Calculated properties

Q: What does r²SCAN+rVV10 give for marcasite-type OsP2 in Pnnm?
A: The B_0 is 228 GPa.